DFT results

We ran DFT-PBEsol on TaSiC2 in P63mc and found that its E_form is 0.10 eV atom⁻¹.
We ran DFT-r2SCAN on Al2TaTi in C2/m, #12 and found that its E_form is -0.38 eV atom⁻¹.
We ran PET-OMat-S (machine-learned potential) on Cl5Nb in I4/m, #87 (remark: doubtful: it includes the strain energy of another functional's geometry) and found that its E_form is -1.35 eV atom⁻¹. In experiments on Cl5Nb (monoclinic, C2/m), the formation enthalpy is -797.5 kJ/mol (298 K).
We ran PBE+U on F6FeKTl2 in Fm-3m, #225 and found that its E_form is -2.53 eV atom⁻¹.
We ran revPBE+D3(BJ) on Ag5In3Sn4 in Pmm2, #25 (remark: doubtful: it includes the strain energy of another functional's geometry) and found that its E_form is 0.02 eV atom⁻¹.
When InLiSe in P4/mmm, #123 is calculated with SevenNet-l3i5 (machine-learned potential), the E_form is -0.51 eV atom⁻¹.
We ran DFT-PBE on GaB3P4 in Amm2 (Imm2 order) (remark: doubtful: it includes the strain energy of another functional's geometry) and found that its E_form is -0.17 eV atom⁻¹.
We ran DFT-PBE on Al3GaO6 in R3, #146 and found that its E_form is -2.71 eV atom⁻¹.